1. OH/H-terminated Si(100)-(2×1) (one of each per dimer, all OH on the same side of the dimer row), O atom (in C5H8O2; bonded to C, and to Si of the surface; accepting an H bond from O) of reacted acetylacetone (enol) (inserted into a surface Si-Si bond), coverage 0.85 × 10¹⁴ cm⁻²: HSE06 ΔSCF on r2SCAN+rVV10 geometries (remark: not checked against measurements; other products may be lower) O 1s core-level shift vs. C-bonded O in gaseous Hacac -0.87 eV
2. Zn-segregated Cu(111)/Ru(0001) coincidence interface, Γ = 1/0.72 atoms/nm², 13:12 interface supercell, twisted by 16.1°, Ru lattice strained -2.7% and -2.7%: RPBE (remark: not checked against measurements; an idealized interface, with no sites tried inside the Ru) impurity segregation energy from substitutional solution in bulk copper, energetically most favourable site (negative if bound) -0.15 eV
3. dissociation of gaseous GeF4(OH2) into GeF4 and H2O: r2SCAN-D4//ωB97X-D3(BJ) (remark: not checked against measurements) bond dissociation energy D_0 0.35 eV
4. iPrOH adsorbed on amorphous SiO2 with 4.1 F per nm², coverage 0.69 × 10¹⁴ cm⁻², molecular state: rev-vdW-DF2//r2SCAN+rVV10 (remark: not checked against measurements; one small patch, and a learned potential made the glass; the surface is metastable, as it has a lower form) E_ads (negative for stable adsorption) -0.49 eV
5. 4H-SiC (P63mc), Rh on Si's site, on the 2b site with 4 C neighbours at a mean 1.89 Å: DD-RSH-CAM most positive stable charge state 1 e, lowest stable net charge -2 e
6. substitutional W at the Ti site 2.8 Å below the Si/Ti-terminated C54-TiSi2(131) surface, indices refer to a cell with a < b < c: BEEF-vdW on rescaled rev-vdW-DF2 geometries (remark: the same calculation in rev-vdW-DF2 missed its lab check on pure metals) substitution energy of W for Ti relative to bulk W and bulk Ti 0.59 eV, energy change on moving the impurity to this site from an equivalent site 4.6 Å below the surface 0.05 eV
7. amorphous In-Ga-Zn oxide (In:Ga:Zn = 2:1:2), Zn atom (bonded to 4 O at 1.94 to 2.06 Å), defect-free, quenched sample 3: r2SCAN with semicore states (remark: such values missed their lab check; a learned potential made the glass) ⁶⁷Zn C_Q 21.5 MHz
8. gas-phase dissociation PhCF3 → C7H5F2 (SMILES F[C](F)c1ccccc1) + F, parent molecule: trifluoromethylbenzene: r2SCAN-D4//ωB97X-D3(BJ) (remark: not checked against measurements) bond dissociation energy D_0 4.85 eV